rhombohedral potassium niobate in R3m, no. 160 by GGA-PBEsol => lowest optical phonon frequency at Γ (imaginary shown as negative) 179.3 cm⁻¹
MnAu2 in I4/mmm, no. 139, external pressure of 15 GPa by CHGNet 0.3.0 (machine-learned potential) => lowest optical phonon frequency at Γ (imaginary shown as negative) 109.1 cm⁻¹
InAlO3 in R3c, no. 161 by SevenNet-0 (machine-learned potential) => lowest optical phonon frequency at Γ (imaginary shown as negative) 138.3 cm⁻¹
Ba2MnFeO6 in P4/mmm, no. 123 by SevenNet-0 (machine-learned potential) => lowest optical phonon frequency at Γ (imaginary shown as negative) -123.3 cm⁻¹